* Rb4YbI6 (space group R-3c): r²SCAN+rVV10 average Bader volume of Rb 30.0 Å³, average Bader volume of Yb 18.0 Å³, average Bader volume of I 55.8 Å³
* SrSe (space group R3m): r²SCAN+rVV10 average Bader volume of Sr 20.0 Å³, average Bader volume of Se 41.3 Å³
* IrZnB (space group P21/m): DFT (r2SCAN) average Bader volume of Ir 16.9 Å³, average Bader volume of Zn 11.7 Å³, average Bader volume of B 7.0 Å³
* Sc3ZnN (space group Imma): DFT (r2SCAN) average Bader volume of Sc 12.0 Å³, average Bader volume of Zn 33.3 Å³, average Bader volume of N 14.5 Å³
* CrNi14Pt (space group P4/mmm): DFT (r2SCAN) average Bader volume of Cr 10.0 Å³, average Bader volume of Ni 10.8 Å³, average Bader volume of Pt 16.2 Å³
* RbAlCrF6 (space group Imma): r²SCAN+U average Bader volume of Rb 27.7 Å³, average Bader volume of Al 3.0 Å³, average Bader volume of Cr 10.4 Å³, average Bader volume of F 14.4 Å³
* NdGaGe2O7 (space group P2_1/c): DFT (r2SCAN) average Bader volume of Nd 15.7 Å³, average Bader volume of Ga 8.0 Å³, average Bader volume of Ge 7.8 Å³, average Bader volume of O 14.0 Å³
* RbPuSnTe3 (space group P2_1/m): r²SCAN+rVV10 average Bader volume of Rb 29.8 Å³, average Bader volume of Pu 23.2 Å³, average Bader volume of Sn 27.9 Å³, average Bader volume of Te 48.8 Å³
* BaBi(PO4)2 (space group P-3): DFT (r2SCAN) average Bader volume of Ba 24.7 Å³, average Bader volume of Bi 15.7 Å³, average Bader volume of P 2.9 Å³, average Bader volume of O 16.2 Å³
* LiH2PO3 (space group Pna2_1): DFT (r2SCAN) average Bader volume of Li 3.1 Å³, average Bader volume of H 5.6 Å³, average Bader volume of P 3.8 Å³, average Bader volume of O 17.9 Å³
* RaPtO3 (space group P6_3mc): DFT (r2SCAN) average Bader volume of Ra 28.1 Å³, average Bader volume of Pt 13.0 Å³, average Bader volume of O 13.6 Å³
* KAg2TaSe4 (space group Ama2): r²SCAN+rVV10 average Bader volume of K 25.4 Å³, average Bader volume of Ag 22.8 Å³, average Bader volume of Ta 15.2 Å³, average Bader volume of Se 36.7 Å³
* CsHgInI4 (space group P2_1/m): r²SCAN+rVV10 average Bader volume of Cs 40.9 Å³, average Bader volume of Hg 44.0 Å³, average Bader volume of In 21.7 Å³, average Bader volume of I 52.0 Å³
* Mg4NiPt15 (space group P4/mmm): DFT (r2SCAN) average Bader volume of Mg 4.9 Å³, average Bader volume of Ni 10.0 Å³, average Bader volume of Pt 18.0 Å³
* SrAlSn3 (space group I4mm): DFT (r2SCAN) average Bader volume of Sr 22.2 Å³, average Bader volume of Al 15.8 Å³, average Bader volume of Sn 35.2 Å³
* La3CoO7 (space group Cmcm): r²SCAN+U average Bader volume of La 17.9 Å³, average Bader volume of Co 6.8 Å³, average Bader volume of O 13.2 Å³
* Na3LiU2Te6 (space group C2/m): r²SCAN+rVV10 average Bader volume of Na 10.1 Å³, average Bader volume of Li 4.5 Å³, average Bader volume of U 22.7 Å³, average Bader volume of Te 48.7 Å³
* LaAlMoO6 (space group P312): DFT (r2SCAN) average Bader volume of La 19.0 Å³, average Bader volume of Al 3.1 Å³, average Bader volume of Mo 8.3 Å³, average Bader volume of O 14.0 Å³
* VSe2 (space group P2_1/m): r²SCAN+rVV10 average Bader volume of V 9.7 Å³, average Bader volume of Se 26.3 Å³
* C17H8Fe2O5 (space group P-1): r²SCAN+rVV10 average Bader volume of Fe 9.4 Å³, average Bader volume of H 6.2 Å³, average Bader volume of C 10.0 Å³, average Bader volume of O 19.6 Å³
* Nb3BrCl7 (space group Cm): r²SCAN+rVV10 average Bader volume of Nb 13.3 Å³, average Bader volume of Br 27.2 Å³, average Bader volume of Cl 26.4 Å³
* MgAu3Zn2 (space group Cmmm): DFT (r2SCAN) average Bader volume of Mg 5.5 Å³, average Bader volume of Au 22.7 Å³, average Bader volume of Zn 11.7 Å³
* ScCuAl (space group Imma): DFT (r2SCAN) average Bader volume of Sc 12.0 Å³, average Bader volume of Cu 20.6 Å³, average Bader volume of Al 15.9 Å³
* Ba2IrPd3Sb4 (space group P-4m2): DFT (r2SCAN) average Bader volume of Ba 25.6 Å³, average Bader volume of Ir 25.2 Å³, average Bader volume of Pd 22.0 Å³, average Bader volume of Sb 25.1 Å³